Tl₃TaSe₄ (#217) by r²SCAN (remark: doubtful) => mean electron mass 1.00 m_e
rutile VO2 (P42/mnm), (100) surface, 11.3 Å film by revPBE => density of states within about 0.2 eV of the Fermi level 0.650 states/eV per atom
(100) Si₃C surface (#31), 10.0 Å slab by PW91 => theoretical smallest direct gap 0.760 eV
(112̄0) ordered TaAs₀.₅P₀.₅ surface (#187), 8.3 Å slab by PBEsol => theoretical band gap 0.00 eV